## SnZnCu2S3Se in C2
DFT (PBEsol) results
ΔE relative to the P1 ordered structure (50% unlike pairs): 0.904 meV per atom

## Al2Ga3InP2As4 in P1
PBE+rVV10L results
remark: doubtful: it includes the strain energy of another functional's geometry
ΔE relative to the P1 ordered structure (50% unlike pairs): 1.417 meV per atom

## Hf3ZrO8 in P-1, P-1 order with 46% unlike pairs
DFT (PBE) results
remark: doubtful: it includes the strain energy of another functional's geometry
ΔE relative to the P1 ordered structure (50% unlike pairs): -0.126 meV per atom